Computed values

With RPBE//rev-vdW-DF2, we obtain for the elementary step CHCHCHCHCCHC* + O* → CCHCHCHCCHC* + OH* on Ni(111) an E_act vs. separately adsorbed reactants of 1.22 eV.

With DFT (r2SCAN), we obtain for N at the asymmetric 52.2° grain boundary (3 -4 0)/(2 -11 10) (Σ75) in bcc W (lowest arrangement found, 2.66 solute atoms per nm²) (remark: not checked against measurements) an average E_seg per solute atom with respect to the preferred site in bulk W, negative if bound of -2.84 eV.

With rev-vdW-DF2, we obtain for ruthenium cluster (n = 6) on a monolayer WS2 support (best structure from the search, no reaction with the substrate) (remark: the same calculation in r2SCAN+rVV10 missed its lab check; its magnetic state differs between methods) an E_b = [n E_adatom/slab − E_cluster/slab − (n − 1) E_slab]/n of 1.61 eV, a binding energy of one atom to the rest of the adsorbed cluster, relative to an isolated adatom (positive if bound) of 2.22 eV, an energy per atom above the bulk-metal reference of 2.68 eV, an energy released per atom on forming the adsorbed cluster from free gas-phase atoms (positive if exothermic) of 4.48 eV and a fragmentation energy into adsorbed clusters of 3 and 3 atoms of 3.43 eV.

With r2SCAN+rVV10, we obtain for the reaction HfCl4 → HfCl3* + Cl* at a full inhibitor layer of 1,2,4-triazole (bound by triazole → C2H3N3*; 3.8 per nm²), less one molecule per cell, on clean (0001) surface of ruthenium (supercell area of 1.57 nm²) (remark: not checked against measurements; the inhibitors move aside, over an unknown barrier) a ΔE_rxn (separated reactants → adsorbed products) of -3.25 eV.